Computed values

Calculations on Ca on Ga's site next to a vacancy of O in beta-Ga2O3 (C2/m) (charge +3, spin 1, on the Ga site with 4 O at a mean 1.84 Å and the O site with 3 Ga at a mean 1.91 Å, about C1 symmetry, nucleus: Ga with 4 O at 1.82 to 1.86 Å, 3.38 Å from the atom with the most spin) with r2SCAN on HSE06 geometries (remark: the isotropic part lacks core polarization; in a test radical the isotropic part was over 25% off the all-electron value) yield a ⁶⁹Ga isotropic hyperfine coupling of -10.4 MHz and an axial hyperfine coupling constant b of ⁶⁹Ga (with A∥ = a + 2b) of 0.30 MHz.
With PBEsol on HSE06 geometries, we obtain for a V_Ga-Be_Ga pair in wurtzite gallium mononitride (P6_3mc) (charge -1, spin 3/2, about C1 symmetry, nucleus: Ga with 4 N at 1.93 to 1.95 Å, 3.93 Å from the atom with the most spin) (remark: the isotropic part lacks core polarization) a ⁶⁹Ga isotropic hyperfine coupling of -26.8 MHz and an axial hyperfine coupling constant b of ⁶⁹Ga (with A∥ = a + 2b) of 1.03 MHz.